triclinic Cu3ZnO4 (P-1) / r2SCAN / mass per unit volume 6.23 g/cc / decomposition energy (negative if stable) 57 meV/atom / E_coh 3.99 eV per atom
monoclinic Y5B (P21/c) / r2SCAN / mass per unit volume 4.39 g/cc / decomposition energy (negative if stable) 23 meV/atom / E_coh 4.60 eV per atom / total DOS at the Fermi energy 0.82 per eV per atom
full-Heusler Pd2TiSn / r2SCAN+rVV10 / mass per unit volume 9.64 g/cc / decomposition energy (negative if stable) 17 meV/atom / E_coh 4.95 eV per atom / total DOS at the Fermi energy 0.57 per eV per atom
triclinic HoCCl6 (P-1) / r2SCAN+rVV10 / mass per unit volume 3.34 g/cc / decomposition energy (negative if stable) 13 meV/atom
orthorhombic RbPbI3 (rubidium lead iodide) (Pnma) / r2SCAN+rVV10 / mass per unit volume 5.08 g/cc / decomposition energy (negative if stable) 20 meV/atom / E_coh 2.79 eV per atom
Si2CO6 (C2/c) / r2SCAN+rVV10 / mass per unit volume 2.46 g/cc / decomposition energy (negative if stable) 35 meV/atom / E_coh 6.29 eV per atom
tetragonal Sr4CaO5 (I4/m) / r2SCAN / mass per unit volume 4.73 g/cc / decomposition energy (negative if stable) 20 meV/atom / E_coh 5.35 eV per atom
monoclinic Ge2NbO6 (Pc) / r2SCAN / mass per unit volume 6.11 g/cc / decomposition energy (negative if stable) 56 meV/atom / E_coh 5.60 eV per atom
monoclinic LiTlRhMo2O3(PO4)3 (P21/m) / r2SCAN+U / mass per unit volume 4.69 g/cc / decomposition energy (negative if stable) 47 meV/atom
GaGeRuO6 (P42nm) / r2SCAN / mass per unit volume 6.26 g/cc / decomposition energy (negative if stable) 19 meV/atom / E_coh 4.91 eV per atom
tetragonal ZnBe(SeO4)2 (P-4) / r2SCAN / mass per unit volume 3.43 g/cc / decomposition energy (negative if stable) 26 meV/atom / E_coh 3.96 eV per atom
trigonal Hf3Mn4Ni9 (P-3m1) / r2SCAN / mass per unit volume 10.25 g/cc / decomposition energy (negative if stable) 120 meV/atom / E_coh 4.89 eV per atom / total DOS at the Fermi energy 0.51 per eV per atom